Calculated properties

Crystal & System & Theory & Remark & Stable charge with the Fermi level at the VBM of β-Ga2O3 [e] & Stable charge with the Fermi level at the CBM of β-Ga2O3 [e] \\
\hline
an O vacancy near the interface of amorphous SiO2 on β-Ga2O3(-201) & 1.7 Å into the β-Ga2O3 from interface 1, at a site bonded to 3 Ga & TASK & one site in one model; shallow levels aren't counted; a nearby site is lower; a lower state of another sort isn't counted & 2 & 0.00 \\
W on Ga's site with added H near the interface of amorphous Al2O3 on β-Ga2O3(-201) & 2.3 Å into the β-Ga2O3 from interface 1 & r²SCAN & one site in one model; shallow levels aren't counted; the passivant doesn't stay bonded at the defect; its depth differs with its charge & 4 & 2 \\